DFT results

| formula | space group | functional | reflectance at a wavelength of 450 nm [%] | reflectance at a wavelength of 550 nm [%] | reflectance at a wavelength of 633 nm [%] | reflectance at a wavelength of 650 nm [%] |
|---|---|---|---|---|---|---|
| orthorhombic Al$_6$Cu$_6$Y | Immm | r²SCAN | 54 | 57 | 56 | 56 |
| hexagonal SnAuPr | P6$_3$mc | r²SCAN | 47 | 60 | 62 | 62 |